DFT results

| Compound | Symmetry | Functional | Result |
|---|---|---|---|
| Zr3Mn2Fe intermetallic | P4/mmm, #123 | r²SCAN | magnetic moment on the manganese atom 3.64 μ_B; magnetic moment on the iron atom 1.80 μ_B |
| zirconium indium sulfide Zr3InS | Cmcm, #63 | r²SCAN | CIE L* 76; colour parameter a* 1; CIELAB yellow-blue coordinate b* 2; metric chroma C*_ab 2 |